Computed values

With RPBE//rev-vdW-DF2, we obtain for the bond-breaking step that turns adsorbed PH3 into adsorbed PH2 plus hydrogen adatom on Co/Si-terminated CoSi(100) (remark: the saddle is mainly another motion than the bond's breaking) an activation barrier from the adsorbed reactant of 0.86 eV and an energy of the transition state relative to the gas-phase reactant of -0.29 eV.

With HSE06, we obtain for a single Y atom adsorbed on a suspended 2H-WS2 monolayer (remark: the same atoms are lower as another defect; such sites, shapes and spins missed their lab check) a height of the Y atom above the sheet's outer atomic plane (charge +1) of 1.84 Å, a Bader charge of the Y atom (charge +1) of 1.44 e, a net spin moment (charge 0) of 3 μB, a distance from the Y atom to its nearest neighbour, S (charge 0) of 2.64 Å, a height of the Y atom above the sheet's outer atomic plane (charge 0) of 1.91 Å and a Bader charge of the Y atom (charge 0) of 1.15 e.

With RPBE on rescaled r2SCAN geometries, we obtain for a substrate-free layer, 0.61 nm thick, parallel to the (111) plane of cobalt disilicide in Fm-3m (slab of 6 atomic layers cleaved to leave Si 0.77 Å above the underlying Co plane on each face, upper face carrying an ordered array of 8.2 F adatoms per nm²) a density of states at the Fermi level (per atom of the conductor) of 0.291 states/(eV atom).

Calculations on oxygen interstitial (O_i) in amorphous Ga-Zn oxide with Ga:Zn = 1:1 (site forming a peroxide in charge state 0, one O bonded to Ga (1.91 Å) and Zn (2.00 Å), the other to Ga (1.89 Å) and Zn (2.32 Å), Fermi level at the CBM, relative to ½O2) with DD-PBE0 (remark: a learned potential made the glass; not checked against measurements, and a related check on crystals missed; one site in one model) yield a formation energy (charge 0) of 0.92 eV and a formation energy (charge -2) of -3.07 eV.

Calculations on N on O's site with added H near the interface of amorphous Al2O3 on amorphous InGaZnO4 (2.7 Å into the amorphous InGaZnO4 from interface 2) with HSE06 (remark: one site in one model; includes a wider rearrangement of the stack; an unsure charge correction; its depth differs with its charge; this method missed its lab check) yield a transition level above valence band of amorphous InGaZnO4 (+4/+3) of 1.20 eV.

With B3LYP-D4/C-PCM, we obtain for the aqueous cleavage of the Sn-O bond of Sn(OH)3-OSn(OH)2CH3 (a cluster model of a tin-oxo resist) by OH⁻ (hydrolysis reaction, 3 additional explicit waters, etchant concentration 1 mol/L) (remark: this method missed its lab check; the metal has fewer neighbors than in many solids, so may react far more easily than its film; the metal may hold too few waters; ωB97M-V's barriers on metals are below measured ones; forms with a further bridge, which can be much lower, were left out) a Gibbs energy rise at 25 °C (between the two points that set ωB97M-V's barrier) of 26.4 kJ/mol.

With rev-vdW-DF2, we obtain for the transition state for diffusion of B into the Al/Ni-terminated NiAl(110) surface (1.4 B atoms/nm², between its most stable site up to 2.15 Å deep and that 2.15 to 4.3 Å deep) a largest displacement of a host atom of 0.51 Å and a strain energy of the host lattice of 1.39 eV.

With HSE06, we obtain for wurtzite GaN doped with 8.33% Lu on the cation sites (zero stress, one Ga44Lu4N48 special quasirandom structure (SQS)) (remark: not checked against measurements) a longitudinal sound speed along c at open circuit of 7.33 km/s.

With HSE06, we obtain for interstitial Nb in diamond cubic Si in Fd-3m (charge +2, spin 3/2, about Td symmetry, nucleus: Si with 4 Si at 2.34 to 2.44 Å and 1 Nb at 2.49 Å, 2.49 Å from the atom with the most spin, mean of 4 alike) (remark: sensitive to the k-mesh) a net spin on the atom (in its Voronoi cell) of 0.065 electrons, a net s spin on the atom (in its PAW sphere) of -0.005 electrons, a net p spin on the atom (in its PAW sphere) of -0.008 electrons and a net d spin on the atom (in its PAW sphere) of 0.018 electrons.

With DD-PBE0, we obtain for fluorine substituting for oxygen in amorphous indium gallium zinc oxide (In:Ga:Zn = 1:2:1) (Ga–O bond distances of 1.82, 1.85 and 2.09 Å at this oxygen site before the defect is introduced) (remark: a learned potential made the glass; not checked against measurements; one site in one model) a reaction energy of filling the O vacancy (negative if favourable) (from ½F2, charge 0 when empty and +1 when filled, Fermi level at the conduction band minimum) of -3.46 eV and a reaction energy of filling the O vacancy (negative if favourable) (from ½F2, charge +2 when empty and +1 when filled, Fermi level at the conduction band minimum) of -5.50 eV.

Calculations on the reaction [VO2F(OH)]⁻(aq) ⇌ [VO3F]²⁻(aq) + H⁺(aq) with PBE0-D3(BJ)/SMD//B3LYP-D4 with 12 explicit outer waters (remark: the same calculation in ωB97M-V/SMD missed its lab check; the method's mean absolute error on like measurements is 2.2 log units) yield a pKa at 25 °C of 6.1.

Calculations on gaseous Ru3(CO)12 in the saturated vapor over solid Ru3(CO)12 (molecular crystal, space group P21/c, 4 formula units per primitive cell) with r2SCAN+rVV10//rev-vdW-DF2 (remark: the same calculation in rev-vdW-DF2 missed its lab check on differences between like compounds; melting and decomposition are ignored) yield a mole fraction (at the temperature where the vapor pressure is 1 Torr) of 1.

Calculations on one N2 molecule in amorphous Si42C10O64 cell representing H-free SiOC with 9 at.% C (at the top of the barrier for crossing a ring of 9 Si and 9 O at one periodic cell's bottleneck, centred 2.44 Å from the nearest atom of the undisturbed structure, closest gas–glass contact N–O 2.56 Å) with r2SCAN+rVV10 (remark: the glass is a bond-switching model; for the intact gas, which may also react with the glass) yield a harmonic wavenumber of the guest with the glass held still (highest mode) of 2500 cm-1, a harmonic wavenumber of the guest with the glass held still (2nd highest mode) of 240 cm-1, a harmonic wavenumber of the guest with the glass held still (3rd highest mode) of 190 cm-1, a harmonic wavenumber of the guest with the glass held still (4th highest mode) of 170 cm-1 and a harmonic wavenumber of the guest with the glass held still (5th highest mode) of 140 cm-1.

Calculations on substitutional Ir on the Al site in corundum (aluminum oxide) (M_tot = 2 μ_B at q = -2, M_tot = 1 μ_B at q = -3) with DD-r2SCAN (remark: one charge is never the lowest (negative U); the spin is unsure; such values missed their lab check) yield a relaxation energy (charge -2, from the geometry of charge -3) of 2.71 eV.

Calculations on the exchange of a host Ir atom with a neighboring Ir vacancy in iridium in Fm-3m (d = 2.72 Å, Δ(x, y, z) = (0, 0.5, 0.5) in fractional coordinates) with RPBE (remark: not checked against measurements) yield an energy barrier of 2.48 eV.

Calculations on diffusion of interstitial F in ruthenium aluminide in Pm-3m with RPBE on rescaled r2SCAN geometries (remark: not checked against measurements) yield a migration barrier for diffusion in three dimensions (without zero-point energy) of 0.12 eV and a migration barrier for diffusion in three dimensions (with zero-point energy from r2SCAN) of 0.11 eV.

With ωB97M-V//ωB97X-D3(BJ), we obtain for the gas-phase electron-impact dissociative ionization Te(SiH3)2 + e⁻ → SiH3⁺ + Te(SiH3) + 2e⁻ (remark: not checked against measurements) a thermochemical threshold energy at 0 K of 10.65 eV.

Calculations on the surface reaction SiN(C(CH3)(NCH3))(CH3)(ads) → Me-amd(ads) + Si(ads) on Ni(111) (Me-amd: N,N'-dimethylacetamidinate) with harmonic transition-state theory on r2SCAN+rVV10//rev-vdW-DF2 (remark: the same calculation in rev-vdW-DF2 missed its lab check on barriers) yield a log10 of the forward rate constant in s⁻¹ (200 °C) of 8.7, a log10 of the forward rate constant in s⁻¹ (300 °C) of 9.3, a log10 of the forward rate constant in s⁻¹ (400 °C) of 9.8 and a log10 of the backward rate constant in s⁻¹ (300 °C, per site at unit coverages) of 9.0.

With HSE06 on r2SCAN geometries, we obtain for an In atom (bonded to 5 O at 2.06 to 2.24 Å) in low-density a-InGaZnO4 model with ρ = 5.24 g·cm⁻³ (quenched sample no. 7, free of defects) (remark: such values missed their lab check, which had only other elements; a learned potential made the glass) a quadrupole coupling C_Q of ¹¹⁵In of 249 MHz.

Calculations on the gas-phase dissociative electron attachment e⁻ + SbO2F → SbO2 + F⁻ with r2SCAN-D4//ωB97X-D3(BJ) (remark: not checked against measurements) yield a thermochemical threshold energy at 0 K of 0.38 eV.

Calculations on substitutional Hf on the B site in c-boron nitride with DD-RSH-CAM (remark: a further charge may be stable; this method missed its lab check) yield a highest stable charge of 1 e and a lowest stable charge of 0.00 e.

Calculations on Ni(cyclo[CCHCHCHCH])(NO) adsorbed on Ni-terminated δ-Ni2Si(100) (axes b < a < c) with rev-vdW-DF2 yield a net Bader charge on the adsorbate of -0.73 e, a work function change on adsorption (one adsorbate per 1.05 nm²) of -0.12 eV and a highest harmonic wavenumber of the adsorbate of 3088 cm-1.

With ωB97M-V//r2SCAN+rVV10, we obtain for the reaction Zr(OCH3)2* + 2 F* → Zr vacancy + ZrF2(OCH3)2(g) at a top Zr atom (originally bonded to 6 F) on β-ZrF4 (-111) surface (cell area 1.80 nm²) (remark: not checked against measurements) a desorption energy of the etch product of 3.16 eV.

Calculations on gaseous Rh(cod)⁺ (singlet, cation of: (1,5-cyclooctadiene)rhodium) with ωB97X-D3(BJ) yield a Hirshfeld charge on the Rh atom of 0.54 e and a Hirshfeld charge on the 1,5-cyclooctadiene ligand of 0.46 e.